DFT results

Hf3GeN (Cmcm) | r2SCAN meta-GGA | net moment: 0.00 μB per atom
BiSb3Se6 (Pmc21) | r²SCAN+rVV10 | net moment: 0.00 μB per atom
Pb2BiF7 (Cm) | DFT (PBEsol) | net moment: 0.00 μB per atom
BaSrPtAg (Pmmn) | DFT (PBE) | net moment: 0.00 μB per atom
SrSiN2 (P2_1/c) | r2SCAN meta-GGA | net moment: 0.00 μB per atom
cubic CsSrBr3 (Pm-3m) | r2SCAN meta-GGA | net moment: 0.00 μB per atom
TaSeS (P3m1) | r²SCAN+D4 (remark: the magnetic order is undecided) | net moment: 0.25 μB per atom
UTiO5 (P222_1) | r²SCAN+rVV10 | net moment: 0.00 μB per atom